{"formula": "Sr2MgPb3", "sg": "Cm", "xc": "PET-OMat-S (machine-learned potential)", "ΔE_f [eV atom⁻¹]": -0.39}
{"formula": "orthorhombic Ti2FeCo2", "sg": "Immm", "case": "-1% uniaxial strain along [001]", "xc": "GGA-PBEsol", "density of states N(E) averaged over approximately E_F ± 0.2 eV [states/eV per atom]": 1.208, "spin polarization around the Fermi energy [%]": -18.93, "maximum site-projected spin moment [μB]": 1.418, "strain energy [meV atom⁻¹]": 0.561, "σ_uniaxial (tensile > 0) [GPa]": -1.422}
{"formula": "PdAgCuS4", "sg": "Imma", "xc": "r²SCAN", "remark": "doubtful: the average over energy may be far from the value at the Fermi level itself, and can even change the other way", "density of states N(E) averaged over approximately E_F ± 0.4 eV [states/eV per atom]": 0.440}
{"formula": "monoclinic C10H6Al2F4N4", "sg": "C2/m", "xc": "r²SCAN+D3(BJ)", "atomic volume [Å^3/atom]": 11.6}
{"formula": "orthorhombic TaNi2B4", "sg": "Immm", "case": "at 4.5 GPa", "xc": "PET-MAD-S 1.6 (machine-learned potential)", "atomic volume [Å^3/atom]": 8.4}
{"formula": "tetragonal In2AlSb3", "sg": "I4/mmm", "case": "-1.5% uniaxial strain along [110]", "xc": "r²SCAN", "lattice parameter a [angstrom]": 4.201, "unit-cell edge length c [angstrom]": 17.98, "mass density [g/cm3]": 6.510, "mean nearest-neighbour (NN) spacing [angstrom]": 2.901, "min. In–1NN distance [angstrom]": 2.948, "longest In–neighbour distance in the first coordination sphere [angstrom]": 3.088}
{"formula": "tetragonal Ag3In4Sn", "sg": "P4mm", "xc": "TPSS", "remark": "doubtful: it includes the strain energy of another functional's geometry", "ΔE_f [eV atom⁻¹]": 0.00}
{"formula": "trigonal CoIrNiSi6", "sg": "P3m1", "xc": "HSE12s", "theoretical electronic band gap [eV]": 0.00}
{"formula": "Ba2SrRu3O9", "sg": "R-3m", "case": "at 1.5 GPa", "xc": "r²SCAN", "atomic volume [Å^3/atom]": 13.3}
{"formula": "monoclinic C3ClN", "sg": "P21/m", "case": "at 4.5 GPa", "xc": "HSE06+D3", "longest C–neighbour distance in the first coordination sphere [angstrom]": 1.350, "change in cell volume [%]": -24.77}
{"formula": "Ruddlesden-Popper Ca3Ti2O7", "case": "at 20 GPa", "xc": "r²SCAN", "atomic volume [Å^3/atom]": 10.9}
{"formula": "tetragonal Pb5S2SeTe2", "sg": "I4mm", "case": "+2% biaxial strain in the (110) plane", "xc": "GGA-PBEsol", "strain energy [meV atom⁻¹]": 6.616, "mean in-plane stress σ_∥ (positive = tensile) [GPa]": 1.721}
{"formula": "tetragonal YSc2Al2N5", "sg": "I4/mmm", "xc": "r²SCAN", "ΔE_f [eV atom⁻¹]": -1.59}
{"formula": "rock-salt SnSe", "sg": "Fm-3m", "case": "+0.75% biaxial strain in the (111) plane", "xc": "WC", "strain energy [meV atom⁻¹]": 0.588, "mean in-plane stress σ_∥ (positive = tensile) [GPa]": 0.572}
{"formula": "tetragonal Ge7Si", "sg": "P-4m2", "xc": "r²SCAN", "atomic volume [Å^3/atom]": 22.4}
{"formula": "cubic KMnCl3 (potassium manganese trichloride)", "sg": "Pm-3m", "case": "at 1 GPa", "xc": "r²SCAN", "theoretical electronic band gap [eV]": 3.74}